Computed values

With PET-OMat-S (machine-learned potential), we obtain for In₄Al₂PSb₅ in P3m1, trigonal (+1.5% biaxial strain in the (0001) plane) a lowest optical-branch frequency at the BZ center (negative for an imaginary mode) of 22.40 cm^-1.
Calculations on Cs₃K₂AuSb₂ in R3̄m, rhombohedral (-1.2% biaxial strain in the (0001) plane) with DFT-PBEsol yield a lowest optical-branch frequency at the BZ center (negative for an imaginary mode) of 37.06 cm^-1, a mean high-frequency relative permittivity of 7.444 and an orientationally averaged refractive index in the long-wavelength limit of 2.728.
With DFT-HSE06, we obtain for AlB2-type TiB₂ in P6/mmm, hexagonal (+2.4% biaxial strain in the (10-10) plane) a lowest optical-branch frequency at the BZ center (negative for an imaginary mode) of 490.1 cm^-1.
Calculations on In₃BN₂P₂ in P4̄m2, tetragonal (+1.5% biaxial strain in the (001) plane, other dimensions held) with PET-OMAD-S (machine-learned potential) yield a lowest optical-branch frequency at the BZ center (negative for an imaginary mode) of 74.33 cm^-1.